Calculated properties

Rb$_{2}$PbW$_{3}$O$_{12}$ (space group R$\bar{3}$m) by r2SCAN -> energy separation between the two highest valence bands 0.00 eV
GaAsO$_{3}$ (space group R3m) by r2SCAN -> energy separation between the two highest valence bands 0.94 eV